Q: What does the Bethe-Salpeter equation for an X-ray absorption spectrum (on r²SCAN's bands) give for CF<sub>2</sub>O in Cmcm?
A: The BSE-calculated cross-section σ at the first peak of the carbon K-edge NEXAFS spectrum is 9.40 Mb.

Q: What does the Bethe-Salpeter equation for an X-ray absorption spectrum (on r²SCAN's bands) give for CAsOF7 in P21/m?
A: The BSE-calculated cross-section σ at the first peak of the carbon K-edge NEXAFS spectrum is 9.80 Mb.

Task: estimate the the Bethe-Salpeter equation for an X-ray absorption spectrum (on r²SCAN's bands) result for Si(CN2)2 in Pn-3m.
Answer: BSE-calculated cross-section σ at the first peak of the carbon K-edge NEXAFS spectrum 14.4 Mb

Task: estimate the the Bethe-Salpeter equation for an X-ray absorption spectrum (on r²SCAN's bands) result for CO2 in Pa-3.
Answer: BSE-calculated cross-section σ at the first peak of the carbon K-edge NEXAFS spectrum 17.7 Mb

Task: estimate the the Bethe-Salpeter equation for an X-ray absorption spectrum (on r²SCAN's bands) result for CNNaO in R3m.
Answer: BSE-calculated cross-section σ at the first peak of the carbon K-edge NEXAFS spectrum 15.4 Mb

Q: What does the Bethe-Salpeter equation for an X-ray absorption spectrum (on r²SCAN's bands) give for CF<sub>8</sub>Si in P-43m?
A: The BSE-calculated cross-section σ at the first peak of the carbon K-edge NEXAFS spectrum is 35.6 Mb.